DFT results

La2Pd3AuSb4 (P-4m2) by DFT (r2SCAN) => ρλ figure of merit along the worst transport axis 33.6 ×10⁻¹⁶ Ω m²
Ca2Pt6Ge (C2/m) by DFT (r2SCAN) => Re εr at 633 nm wavelength -8.8, imaginary part of the dielectric function at 633 nm 23
Rb3Ag2NiBr9 (P-3m1) by r2SCAN+U+rVV10 => formation enthalpy -1.07 eV atom⁻¹
Zr2CuAl2 (C2/m) by DFT (r2SCAN) => electric field gradient Vzz at Cu 2.10 ×10²¹ V/m², asymmetry parameter of the electric field gradient at Cu 0.23, magnitude of e²qQ/h at the Cu site 11.1 MHz, frequency of the uppermost Cu NQR line 5.62 MHz
BaMn(PO4)ClF (P21/c) by r2SCAN+U => atomic volume 14.9 Å3/atom
C16H11Cl2NOS (P-1) by r2SCAN+rVV10 => density of states effective mass for electrons 9.6 m_e, conduction band effective density of states Nc at room temperature 7.5e+20 cm⁻³, CB1–CB2 separation 0.00 eV, mh 49 m_e, m*_DOS,h 12 m_e, VB effective density of states at room temperature 1e+21 cm⁻³
C14H15N3O4S (P-1) by hybrid DFT (HSE06) => computed E_gap 2.79 eV
Na2SrP4O12 (P4/nbm) by DFT (r2SCAN) => mean Bader atomic volume of sodium 8.5 Å3, mean Bader atomic volume of strontium 16.3 Å3, mean Bader atomic volume of phosphorus 2.9 Å3, mean Bader atomic volume of oxygen 16.2 Å3
Hf5Pd9P7 (Amm2) by DFT (r2SCAN) => shortest Pd–P distance 2.39 Å, shortest Hf–P distance 2.58 Å
Fe2Ir6Zn (P42/mnm) by hybrid DFT (HSE06) => computed E_gap 0.00 eV
Sc6BiP2Te3 (C2/m) by DFT (r2SCAN) => interband contribution to ε2 at 3 eV 9.3, interband contribution to ε2 at 5 eV 9.0
CsTlZn2Cl8 (R-3) by r2SCAN+rVV10 => atomic volume 26.6 Å3/atom
TlGeSbO6 (P-31c) by DFT (r2SCAN) => atomic volume 11.9 Å3/atom
CoCuSb (P4/nmm) by DFT (r2SCAN) => reflectance (λ = 450 nm) 51 %, reflectance (λ = 550 nm) 45 %, reflectance (λ = 633 nm) 46 %, reflectance (λ = 650 nm) 46 %
La2YSe3 (P-3m1) by r2SCAN+rVV10 => electric field gradient Vzz at La -1.13 ×10²¹ V/m², asymmetry parameter of the electric field gradient at La 0.00, magnitude of e²qQ/h at the La site 5.65 MHz, frequency of the uppermost La NQR line 1.21 MHz, electric field gradient Vzz at Y 0.48 ×10²¹ V/m², asymmetry parameter of the electric field gradient at Y 0.00
CuC8H16S4Br (I4) by r2SCAN+rVV10 => density of states effective mass for electrons 2.2 m_e, conduction band effective density of states Nc at room temperature 8.2e+19 cm⁻³, CB1–CB2 separation 0.47 eV, mh 23 m_e, m*_DOS,h 18 m_e, VB effective density of states at room temperature 2e+21 cm⁻³